| Crystal | Symmetry | System | Theory | Calculated E_gap [eV] | lab value |
|---|---|---|---|---|---|
| ZnSe | Pmmn | (100) surface, 6.0 Å film | HSE03 | 2.67 | bulk ZnSe (F-43m): band gap 2.58 eV (298 K) |
| hexagonal AuTi4C2As | P-6m2 | (11-20) surface plane, slab thickness = 7.7 Å | rMS-RPBEl | 0.00 | - |
| WTaO4 | - | film, in (100) orientation,, ~8 Å slab cut parallel to {001} of the tetragonal parent structure, with Mo occupying the outermost Ta sites | r²SCAN | 0.00 | - |
| tetragonal AgAu4Pd4 | I4/mmm | - | rev-vdW-DF2 | 0.00 | - |
| FePt4Pd | P4/mmm | (101) surface, 10.6 Å film | HSE | 0.00 | - |
| monoclinic ordered CaBiO2I0.25Br0.25Cl0.5 | Cm | - | HSE | 4.31 | - |
| monoclinic Sn3Ba2O8 | C2/m | (110) surface plane, slab thickness = 5.7 Å | r²SCAN | 2.55 | - |
| tetragonal Ag2Au2Sr | I4/mmm | (100) surface plane, slab thickness = 8.3 Å | r²SCAN | 0.00 | - |